Simulation summary

- MgHg₃S₄ (magnesium mercury sulfide) (space group R3m), (112̄0) in-plane biaxial strain of +4.5%: DFT (r2SCAN) a-axis lattice constant 4.253 angstrom, lattice constant c 42.35 angstrom, ρ_calc 5.934 g/cm^3, mean NN distance 2.563 angstrom, shortest S–neighbor distance in the first coordination shell 2.503 angstrom, maximum first-shell bond length around sulfur 2.625 angstrom
- CaB₂Te₄ (space group I4/m): DFT (PBEsol) (remark: doubtful: the gap is so narrow that the bands may be inverted) electron band mass 0.45 m_0